Calculated properties

According to r2SCAN, the Ir3Co(112) surface (I4/mmm, no. 139) (remark: on (112), nearest to Ir) has a barrier to splitting gaseous H2 in r2SCAN of 0.01 eV, a transition-state energy for splitting H2 in r2SCAN of 0.01 eV and an energy of H2's fragments side by side in r2SCAN of -1.07 eV.
At the r2SCAN level, the Ga2MgSc(001) surface (Amm2, no. 38) (remark: on the Sc side of (001), next to Sc) shows a barrier to splitting gaseous H2 in r2SCAN of 0.244 eV, a barrier to splitting adsorbed H2 in r2SCAN of 0.44 eV and a transition-state energy for splitting H2 in r2SCAN of 0.24 eV.
At the r2SCAN level, the AlGaAg2Te4(110) surface (I-4, no. 82) (remark: on (110), nearest to Te) shows a barrier to splitting gaseous H2 in r2SCAN of 1.05 eV and a transition-state energy for splitting H2 in r2SCAN of 1.05 eV.
According to r2SCAN, the (01-18) surface of ScSnO2 (R-3m) (remark: on (01−18), nearest to O and Sn) has a barrier to splitting gaseous H2 in r2SCAN of 0.441 eV, a barrier to splitting adsorbed H2 in r2SCAN of 0.55 eV and a transition-state energy for splitting H2 in r2SCAN of 0.44 eV.
According to r2SCAN, the GaHfGe(131) surface (Cmcm, no. 63) (remark: on (131), with the saddle 0.12 eV below the gas) has a barrier to splitting gaseous H2 in r2SCAN of 0 eV.
At the r2SCAN level, the (100) surface of pyrite-type SiAs2 (Pa-3) (remark: on (100), next to As and Si) shows a barrier to splitting gaseous H2 in r2SCAN of 0.899 eV, an energy of H2's fragments side by side in r2SCAN of 0.50 eV and a transition-state energy for splitting H2 in r2SCAN of 0.90 eV.
According to r2SCAN, the SnAu3Cs2(101) surface (Pmma, no. 51) (remark: on (101), next to Au) has a barrier to splitting gaseous H2 in r2SCAN of 0.775 eV and a transition-state energy for splitting H2 in r2SCAN of 0.78 eV.
At the r2SCAN level, the SnGa2MgAs4(100) surface (I-4, no. 82) (remark: on (100), next to Mg and Sn) shows a barrier to splitting gaseous H2 in r2SCAN of 0.72 eV, a barrier to splitting adsorbed H2 in r2SCAN of 0.82 eV, a transition-state energy for splitting H2 in r2SCAN of 0.72 eV and an energy of H2's fragments side by side in r2SCAN of 0.33 eV.
According to r2SCAN, the (010) surface of AgCuGeSe3 (Cc) (remark: on (010), next to Ge and Se) has a barrier to splitting gaseous H2 in r2SCAN of 1.107 eV.
At the r2SCAN level, the NaCl-type BiY(110) surface (remark: on (110), next to Bi and Y) shows a barrier to splitting gaseous H2 in r2SCAN of 0.948 eV, a barrier to splitting adsorbed H2 in r2SCAN of 1.16 eV and a transition-state energy for splitting H2 in r2SCAN of 0.95 eV.
According to r2SCAN, the CuLuO2(01-18) surface (R-3m, no. 166) (remark: on (01−18), with the saddle 0.42 eV below the gas) has a barrier to splitting gaseous H2 in r2SCAN of 0 eV.
At the the study of a molecule's splitting in DFT (r²SCAN, on a path from the gas that only a learned potential relaxed) level, the (111) surface of CsAlO2 (Fd-3m) (remark: on (111)) shows a barrier to splitting gaseous H2 in r2SCAN of 0 eV.
At the r2SCAN level, the Zn3CuBa3(20-1) surface (C2/m, no. 12) (remark: on (20−1), next to Ba and Zn) shows a barrier to splitting gaseous H2 in r2SCAN of 0.1 eV, an energy of H2's fragments side by side in r2SCAN of -0.74 eV and a transition-state energy for splitting H2 in r2SCAN of 0.10 eV.
At the r2SCAN level, the Bi2Mg2Yb(10-11) surface (P-3m1, no. 164) (remark: on (10−11), next to Bi and Mg) shows a barrier to splitting gaseous H2 in r2SCAN of 1.401 eV, a barrier to splitting adsorbed H2 in r2SCAN of 1.53 eV, a transition-state energy for splitting H2 in r2SCAN of 1.40 eV and an energy of H2's fragments side by side in r2SCAN of 1.39 eV.
At the r2SCAN level, the Sn3Mn5(10-10) surface (P63/mcm, no. 193) (remark: on the second side of (10−10), next to Mn) shows a barrier to splitting gaseous H2 in r2SCAN of 0.207 eV, an energy of H2's fragments side by side in r2SCAN of -0.01 eV and a transition-state energy for splitting H2 in r2SCAN of 0.21 eV.
At the r2SCAN level, the GaTa3N(130) surface (Cmcm, no. 63) (remark: on (130), with the saddle 0.34 eV below the gas) shows a barrier to splitting gaseous H2 in r2SCAN of 0 eV.
At the r2SCAN level, the Pt7Mn3(510) surface (C2/m, no. 12) (remark: on (510), next to Mn and Pt) shows a barrier to splitting gaseous H2 in r2SCAN of 0.412 eV and a transition-state energy for splitting H2 in r2SCAN of 0.41 eV.